Calculations on interstitial N in diamond cubic Si [Fd-3m] (charge 0, spin 1/2, about Cs symmetry, nucleus: Si with 4 Si at 2.36 to 2.45 Å, 5.66 Å from the atom with the most spin) with DD-PBE0 on HSE06 geometries yield a local spin population from Voronoi analysis of 0.059 electrons.

Calculations on the reaction O-H* + HBpin → O-B(pin)* + H2 (HBpin = pinacolborane) on amorphous Al2O3 with 7.2 OH per nm² (1.11 nm² cell, gas at 10 Pa) with transition-state theory on r2SCAN+rVV10 (remark: this method missed its lab check on sticking probabilities; a higher saddle may lie on the way; includes a surface proton's move; one patch of a glass that a learned potential made; other bonds change too; the slab has a lower form) yield an Arrhenius activation energy referenced to the adsorbed state at 250 °C of 0.73 eV, a log10 of the forward prefactor in s⁻¹ at 250 °C, with the adsorbed state as the initial state of 12.6 and a log10(k/s⁻¹) from the adsorbed state at 250 °C of 5.6.

With DD-PBE0, we obtain for chlorine incorporated in place of oxygen in a low-density amorphous InGaZnO4 network (mass density 5.24 g/cm³) (O site originally coordinated by Ga (1.82 Å), Zn (1.90 Å) and In (2.11 Å), E_F at the CBM, referenced to ½Cl2 and ½O2) (remark: a learned potential made the glass; not checked against measurements; one site in one model; the ion has left its site, so it's more like an interstitial near a neutral vacancy) a defect formation energy, q = -1 of 1.67 eV.

Calculations on gaseous TeO2F⁻ (singlet, anion of: fluorodioxotellurium) with ωB97X-D3(BJ) yield a Hirshfeld charge q(Te) of 0.43 e, a Hirshfeld charge per O atom of -0.55 e and a Hirshfeld charge q(F) of -0.33 e.

Calculations on the gas-phase reaction NbCp(CO)4 → Nb(CO)4 + Cp with r2SCAN-D4//PBE0-D3(BJ) (remark: not checked against measurements) yield a reaction enthalpy at 298 K of 436.9 kJ/mol.

With PBEsol on rescaled r2SCAN geometries, we obtain for a free-standing 3 nm thick (111) film of Mo [Im-3m] (33 atomic layers) (remark: not checked against measurements) an energy per atom relative to the bulk crystal at 0 K of 0.215 eV/atom and an excess energy per unit nominal surface area at 0 K of 3.36 J m-2.

With RPBE//r2SCAN+rVV10, we obtain for the reaction PH3(g) → PH2* + H* (dissociative adsorption) at the two atoms of one dimer (bare Ge and bare Ge) on clean germanium (001) 2×1 surface under an equibiaxial in-plane strain of −3.0% (2.41 nm² slab cell) (remark: not checked against measurements) a reactant adsorption energy (negative if bound) of -0.38 eV and a reaction energy ΔE, separated reactants → product of -0.76 eV.

With GGA-PBEsol, we obtain for polar orthorhombic (Pca21) Hf0.5Zr0.5O2 with Ge on 3.12% of the cation sites (stress-free, one quasi-random Zr16Hf15GeO64 cell, lowest unconstrained path found for polarization reversal in 32 formula units) (remark: not checked against measurements) a ferroelectric switching barrier of 33.0 meV per formula unit.

Calculations on near-interface O vacancy in SiO2/Si(110) (within a-SiO2, 0.6 Å beyond interface 2, first shell of 2 Si) with r²SCAN (remark: one site in one model; not converged with the cell's size; the same calculation in HSE06 missed its lab check) yield an effective electron correlation energy, U_eff, of the defect in charge state +1 of -2.51 eV.

Calculations on a defect pair of a N vacancy defect and Ge substituting for Si (VN–GeSi) in beta-Si3N4 (charge -2, spin 1/2, on the N site with 3 Si at a mean 1.74 Å, about Cs symmetry, nucleus: Ge with 3 N at 2.01 to 2.15 Å and 2 Si at 2.43 Å, part of the defect and with the most spin) with HSE (remark: the isotropic part lacks core polarization) yield a principal HFCC A(⁷³Ge), smallest in magnitude of -516 MHz, a ⁷³Ge principal hyperfine coupling constant of intermediate magnitude of -517 MHz and a principal component of A(⁷³Ge) with the largest absolute value of -548 MHz.

Calculations on an ordered monolayer of the alcohol C8H18O (R-OH → RO* + ½ H2, R = octyl) on bare Cu(111) (3.64 molecules per nm², 1 per cell) with BEEF-vdW on rev-vdW-DF2 geometries (remark: this kind of calculation missed its lab check; such changes were mostly too negative) yield a work function shift relative to the uncoated surface of -1.38 eV.

With RPBE on rescaled r2SCAN geometries, we obtain for a suspended (001)-oriented film, 0.64 nm in thickness, of TiSi2 [Fddd, No. 70] (3-atomic-layer slab, axes chosen so that a < b < c) an electronic density of states at the Fermi energy, N(E_F) of 0.773 states/(eV atom).

Calculations on the aqueous cleavage of the Ge-Ge bond of GeH3-GeH3 (a cluster model of germanium) by F⁻ (3 additional explicit water molecules, 1 M etchant, direct pathway without adduct formation) with ωB97M-V/SMD//B3LYP-D4 (remark: this method missed its lab check; ωB97M-V's barriers for Ge and SiGe are far above those from measured etch rates) yield a contribution of the gas-phase electronic energy to Δ‡G at T = 25 °C of 39.2 kJ/mol, an implicit solvation contribution to the free energy barrier at 25 °C of 66.5 kJ/mol, a ZPE part of the Gibbs barrier (25 °C) of -5.6 kJ/mol, a thermal enthalpy correction to ΔG‡ (excluding ZPE) at 25 °C of -1.1 kJ/mol and a ΔG‡ − ΔH‡ at 25 °C (entropic term, −TΔS‡) of 52.7 kJ/mol.

With r²SCAN, we obtain for a Zn atom (bonded to 5 O; 3.96 Å from the defect) at interstitial H (charge -1; as H on metal; nearest metals Zn at 1.7 Å, Zn at 1.7 Å, In at 2.7 Å, In at 3.0 Å and Zn at 3.0 Å) in indium zinc oxide (amorphous, 1 In per 5 Zn) (remark: not checked against measurements; a learned potential made the glass; usually not the lowest form at this charge; without the cell's charged background, about 0.2 eV higher per unit of positive charge; with the core hole its sign may differ) an initial-state zinc 1s core-electron binding energy minus its mean value in the film without defects of -0.05 eV and a Zn 1s binding energy shift without final-state effects, relative to the same atom in the absence of the defect of -0.04 eV.

With r2SCAN-D4//PBE0-D3(BJ), we obtain for the gas-phase reaction SiH3N(C(CH3)(NCH(CH3)2))(CH(CH3)2) → SiHN(C(CH3)(NCH(CH3)2))(CH(CH3)2) + H2 (remark: not checked against measurements) a reaction enthalpy at 298 K of 104.6 kJ/mol.

Calculations on the first transition state in the aqueous oxidation of the Ge-Si bond of Ge(SiH3)2F-SiH3 (a cluster model of SiGe) by peracetic acid (3 further explicit waters, etchant at 1 mol/L, multistep oxidation; at this point: Si-O forms and H transfer) with B3LYP-D4/C-PCM yield a Ge–Si distance to the leaving group of 2.395 angstrom and a magnitude of the imaginary vibrational frequency of 60 cm-1.